harmonic transition-state theory on RPBE//rev-vdW-DF2 gives the reaction Hf(NH2)CpCl3* → HfCp(NH)Cl3* + H* on Hf/N-terminated HfN(100) a log10 of the forward rate coefficient in s⁻¹ at 200 °C of 1.8, a log10 of the forward rate coefficient in s⁻¹ at 300 °C of 3.6, a log10 of the forward rate coefficient in s⁻¹ at 400 °C of 5.0 and a log10 of the reverse reaction rate per site in s⁻¹ at unit coverages and 300 °C of -5.2.

RPBE on rescaled r2SCAN geometries predicts that S at a vacancy trap on the Si sublattice of orthorhombic RhSi (rhodium silicide) in Pnma (S neighbouring 6 Rh and 2 Si, vacancy creation included, S from H2S precursor giving off H2, Si removed to its elemental phase) (remark: not checked against measurements) has a solution energy without ZPE correction of 1.84 eV and a dissolution energy with r2SCAN zero-point correction of 1.76 eV.

PBEsol on HSE06 geometries gives an O vacancy (charge 0; 0.6 Å into the amorphous InGaZn4O7 from the interface; nearest its centre are Ga at 1.5 Å, Hf at 2.0 Å and Zn at 2.0 Å) in a stack of amorphous HfO2 on amorphous InGaZn4O7 (remark: atoms' shifts narrowly missed their lab check; one small model of the interface) a defect-induced initial-state O 1s core-level shift for one atom 3.5 Å from the defect center of 0.12 eV, a defect-induced initial-state Zn 2p binding-energy shift for one atom 3.5 Å from the defect center (lower-valued of 2 site types at that distance) of 0.03 eV and an initial-state ΔBE(Zn 2p) due to the defect (single atom, higher ΔBE of 2 site types 3.5 Å from defect center) of 0.18 eV.

r²SCAN predicts that migration of the C interstitial in hexagonal Ti5Si3 (pentatitanium trisilicide) in P63/mcm (C surrounded by 2 Si and 3 Ti at the rate-determining saddle point for three-dimensional diffusion) (remark: rough, from a coarse k-mesh) has a defect relaxation volume of 5.3 Å³.

DD-PBE0 on HSE06 geometries predicts that Mn replacing Si in zinc-blende SiGe (an ordered alloy, charge -1, spin 2, about Cs symmetry, nucleus: Si with 4 Ge at 2.39 to 2.41 Å, 3.94 Å from the atom with the most spin, mean of 2 alike) (remark: may be spin-contaminated) has a Voronoi atomic spin population ρ of -0.006 electrons.

HSE06-D3//r2SCAN+rVV10 predicts that CF2 on Si-H-terminated α-cristobalite SiO2(101) (4.9 Si-H per nm²) (0.61 intact molecules per nm²) (remark: not checked against measurements; at best metastable, as a reacted form is lower in r2SCAN+rVV10) has an adsorption energy E_ads (negative = exothermic) of -0.16 eV.

HSE06 ΔSCF on r2SCAN geometries predicts that an O atom (neighbours Ga at 1.81 Å (which has 4 O), Zn at 1.99 Å (4 O), In at 2.26 Å (5 O); 2.53 Å from the defect) at an O vacancy holding two H (charge 0; as two H on metals; the missing O was bonded to 1 In, 1 Ga and 1 Zn; nearest metals Zn at 2.1 Å, Ga at 2.2 Å, In at 2.6 Å, Ga at 2.8 Å and Zn at 3.1 Å) in amorphous oxide with a metal composition of In:Ga:Zn = 1:4:1 (remark: not checked against measurements; a learned potential made the glass) has an O 1s core-level shift (CLS) from the mean O binding energy in the pristine film of -0.76 eV.

PBEsol on r2SCAN geometries gives vacancy-mediated Pd diffusion in hexagonal NbSi2 (niobium disilicide) in P6222 (occupying the Nb lattice site, associated with a missing Nb atom) (remark: not checked against measurements) an Eb(solute–vacancy), with Eb > 0 for attraction of 0.23 eV.

rev-vdW-DF2 gives the reaction Al(CH3CH(CH2)CH3)I* → AlI* + CH3CH(CH2)CH3* on Al/Cu-terminated θ-CuAl2(101) (remark: this method missed its lab check) a forward barrier Ea,fwd, referenced to the adsorbed reactant of 0.87 eV.

PW6B95-D3(BJ)//ωB97X-D3(BJ) predicts that the reactant complex of the gas-phase oxidative addition Cu(acac) + CH3OH → CuH(CH3O)(acac) (singlet; acac: acetylacetonate) (remark: not checked against measurements) has a ΔH_298 with respect to the isolated reactants of -68.6 kJ mol⁻¹.

rev-vdW-DF2 predicts that interstitial C in the subsurface of Ni/Si-terminated NiSi(010) (b < a < c setting, C coverage 1.7 nm⁻², lowest-energy site 2.15–4.3 Å deep) (remark: metastable, as a structure with a displaced host atom lies lower) has a vertical offset of C above the highest atoms of the clean substrate of -2.92 Å, a C–Si nearest-neighbour distance of 1.85 Å, a C–Ni nearest-neighbour distance of 1.94 Å and a net charge on carbon (Bader partitioning) of -1.93 e.

GGA-PBEsol predicts that the (775) face of cubic Ni (nickel) in Fm-3m (non-reconstructed, misoriented from the (111) plane) (remark: not checked against measurements) has a workfunction of 5.02 eV. In the lab, Ni (Fm-3m) shows a work function of 5.04 eV.

HSE06 on r2SCAN+rVV10 geometries gives Zn0.67Mg0.33O, layered hexagonal, buckling suppressed by constraint, Ce dopant on 4.17% and compensating V_cation on 4.17% of cation sites (zero pressure, one Zn28Mg16Ce2O48 SQS) (remark: not checked against measurements) a total energy difference with respect to the wurtzite phase of 43.7 meV per formula unit.

HSE06 ΔSCF on r2SCAN+rVV10 geometries gives a C atom (bonded to 3 H and Si; one of 3 alike) of intact adsorbed SiMe3Cl on fluorinated monoclinic HfO2(001), with 7.6 bridging F per nm² (coverage 0.95 per nm²) (remark: its lab check passed, but had no case like this; one of several forms of this termination; the surface is metastable, as it has a lower form; at best metastable, as a reacted form is lower) a C 1s binding energy (referenced to the vacuum level of the adsorbate-free surface, calibrated to one measured line) of 290.01 eV.

r2SCAN+rVV10 predicts that the reaction Al-O + H2 → Al-H + H-O of one molecule with one Al-O bond in amorphous Al3O3N (at one 1.76 Å bond picked as typical, with the attacked Al bonded to 2 O and 2 N, and the leaving O to 3 Al at angles of 93° and 137° to the bond, with the molecule beside it, before it reacts) (remark: a learned potential made the glass) has a Bader charge on the attacked Al atom of 2.43 e, an atoms-in-molecules (AIM) net charge of the leaving oxygen of -1.68 e, a Bader charge of the molecule's attacking hydrogen of 0.00 e and a net atomic charge of the transferred H from Bader analysis of -0.04 e.

r²SCAN predicts that Cu on Ga's site next to interstitial H in zinc-blende GaAs in F-43m (charge -1, C3v symmetry, local vibrational mode: the highest of 2, mainly a stretch of As-H) has a kinetic energy distribution (KED) fraction for the H atom in the defect of 0.99 and a tilt of the defect H atom's oscillation direction away from ⟨111⟩ of 0 degrees.

HSE06 on r2SCAN+rVV10 geometries predicts that wurtzite ZnO with Ce on 4.17% of the cation sites and compensating vacancies on 4.17% of the cation sites (stress-free, one quasi-random Zn44Ce2O48 cell, uniform polarization reversal through the layered hexagonal structure) (remark: includes an atom's hop to another site) has a calculated bandgap (at the transition state) of 2.79 eV.

r2SCAN+rVV10 gives a single titanium atom on the (0001) face of zinc (remark: functionals disagree on its spin) a d_min(adatom–Zn) at the saddle point of the lowest-energy hopping path of 2.62 Å, a perpendicular height at the transition state for the most favourable hop, referenced to the clean surface's highest atom of 1.90 Å, a q_Bader(TS), lowest-barrier hop of 0.72 e and an abs(ms) of the adatom from Hirshfeld partitioning, saddle point of the lowest-barrier hop of 2.50 μ_B.

HSE06 ΔSCF on r2SCAN+rVV10 geometries predicts that a surface O atom (bonded to H and Si, and to In of the adsorbate; donating an H bond to N; level with the adsorbate-free surface's top heavy atom) beside intact adsorbed InMe3 on β-Si3N4(0001) surface with 6.0 OH and 6.0 NH groups per nm² (surface concentration Γ = 0.67 nm⁻²) (remark: its lab check passed, but had no case like this; the surface is metastable, as it has a lower form) has an O 1s binding energy (referenced to the vacuum level of the adsorbate-free surface, calibrated to one measured line) of 538.04 eV.

r²SCAN predicts that an O atom (bonded to 3 In; 3.91 Å from the defect) at an O vacancy with one H 2.9 Å away (charge -1; as H on metal; the missing O was bonded to 2 In and 2 Ga; the metals nearest to the vacant site are Zn at 0.9 Å, In at 2.2 Å, In at 2.4 Å, Ga at 2.6 Å and Zn at 3.4 Å) in amorphous oxide with a metal composition of In:Ga:Zn = 2:3:1 (remark: not checked against measurements; a learned potential made the glass; metals trap two of the electrons, and in HSE06 such forms are almost never as stable as charge +1; without the cell's charged background, about 0.2 eV higher per unit of positive charge; with the core hole its sign may differ) has an O 1s BE shift (initial state only) vs. mean O BE of the defect-free film of -0.71 eV and a change in the atom's initial-state O 1s binding energy on introducing the defect of -0.17 eV.

r²SCAN gives an ordered alloy with Y on 1 of 16 Mo sites in Mo in Im-3m (neutral Mo15Y cell of symmetry Pm-3m, in tension along [100], other stresses relaxed) a spacing of the Mo-Mo neighbours stretched most by the load at 12.5% strain in tension of 3.796 Å, a spacing of the Mo-Mo neighbours stretched most by the load at 15% strain in tension of 3.936 Å and a spacing of the Mo-Mo neighbours stretched most by the load at 17.5% strain in tension of 4.074 Å.

rev-vdW-DF2 predicts that IrH(CO)4* → Ir(CO)4* + H* on Ir(111) already carrying 7.8 × 10¹⁴ O adatoms/cm² (surface cell area 1.03 nm²) (remark: this method missed its lab check on clean surfaces' barriers; the layer rearranges into a higher form than its reference, and a lower one may exist; an adsorbed state may be short-lived) has a forward barrier Ea,fwd, referenced to the adsorbed reactant of 0.02 eV.

r2SCAN-D4//ωB97X-D3(BJ) predicts that the gas-phase dissociative electron attachment e⁻ + MnCp(CO)2(OH2) → MnCp(CO)2⁻ + H2O (remark: not checked against measurements; the double hybrid and the other functionals disagree) has a thermodynamic threshold (T = 0 K) of -0.90 eV.

HSE predicts that N on O's site in HfZrO4 in Pc (on the O site with 2 Hf + 1 Zr neighbours at a mean 2.11 Å, net spin 1 μB at charge 0 and 0 μB at charge -1, in a metastable form at charge -1) (remark: one charge is never the lowest (negative U)) has a transition level ε(0/1-) measured from the VBM of 2.27 eV and a transition level ε(0/1-) measured down from the CBM of 3.35 eV.

scalar-relativistic Hartree-Fock gives an isolated pair of neutral Re and Ir atoms (lowest electronic state found, relative to the separate atoms) (remark: not checked against measurements) an energy relative to the separated atoms at R = 1 Å of 296.7 eV.

transition-state theory on r2SCAN+rVV10 gives the reaction H2 → H* + H* (dissociative adsorption) on pristine AlN(10-10) surface (0.93 nm² surface cell) (remark: this method missed its lab check on barriers) a log10 of the reaction rate per free site in s⁻¹ from the gas at 1 Torr and 300 °C of 5.3 and a log10 of the reaction rate per free site in s⁻¹ from the gas at 1 Torr and 400 °C of 5.0.

RPBE//r2SCAN+rVV10 gives the reaction O(surface) + 2 HF(g) → 2 F(surface) + H2O(g) on initially clean monoclinic WO3(001) with 1.8 O per nm² each replaced by 2 F (1.08 nm² surface cell) (remark: not checked against measurements) an integral reaction energy at this coverage, averaged from zero coverage of -0.09 eV and an average reaction energy from 0.9 per nm² to this coverage of 0.21 eV.

HSE06 on r2SCAN geometries predicts that a Ga atom (bonded to 4 O; 3.48 Å from the defect) at an O vacancy (charge +2; the missing O was bonded to 1 In, 2 Ga and 1 Zn; nearest metals Zn at 2.4 Å, Ga at 2.5 Å, In at 2.8 Å, Ga at 2.9 Å and Ga at 3.5 Å) in amorphous oxide with a metal composition of In:Ga:Zn = 3:2:1 (remark: such values missed their lab check; a learned potential made the glass) has a nuclear quadrupole coupling constant C_Q of ⁷¹Ga of 3.7 MHz.

r2SCAN+rVV10 predicts that the etch step (*Ge)GeH2F → *GeF + GeH2(g) (GeH2 leaving) on Ge(111), with one H on each top Ge atom (1.25 nm² cell) (remark: the saddle covers only part of the step; so low a frequency is only rough) has a lower bound on the imaginary frequency of the transition state of 59 cm-1.

r2SCAN on HSE06 geometries predicts that the Mn–vacancy complex (Mn_Ga–V_N) in wurtzite gallium(III) nitride in P63mc (charge -1, spin 2, about C1 symmetry, nucleus: N with 4 Ga at 1.92 to 1.97 Å, 3.59 Å from the atom with the most spin, mean of 2 alike) (remark: may be spin-contaminated; in a test radical the isotropic part was over 25% off the all-electron value) has an isotropic hyperfine parameter A_iso of ¹⁴N of -4.97 MHz and a dipolar hyperfine coupling T of ¹⁴N (A∥ = A_iso + 2T) of -0.31 MHz.

DD-PBE0 gives H interstitial in amorphous SnO2 (156-atom supercell, sample 3, EF at the CBM, referenced to ½H2) (remark: a learned potential made the glass; not checked against measurements) a lowest defect formation energy over all sites, charge state +1 of -1.49 eV and a formation energy at the most stable site in charge state -1 (hydride only at charge -1) of 0.59 eV.

HISS predicts that interstitial H near the interface of Al2O3 on cation-terminated In0.5Ga0.5As(001) (7.3 Å into the In0.5Ga0.5As from interface 1, the upper cation-terminated (001) face of In0.5Ga0.5As against Al2O3, bonded to 1 As at charge +1, bonded to 1 Ga at charge -1) (remark: one site in one model; the same calculation in HSE06 missed its lab check) has a spacing of the (q/q−1) and (q+1/q) charge transition levels, U_eff = ε(q/q−1) − ε(q+1/q), at q = 0 of -0.58 eV.